Computed values

At the LDA level, Ga4GeTe7 in P-3m1 shows an average volume per atom of 25.7 Å^3/atom.